tetragonal AlBN2 in P-4m2, #115, substitutional Pb on the Al site, 1 in 8 by PBE -> lattice parameter along the a axis 2.847 Å, unit-cell parameter c 4.240 Å, mean distance between the dopant and its 4 nearest neighbours 2.163 Å, atomic volume change ΔΩ/Ω_0 4.889 %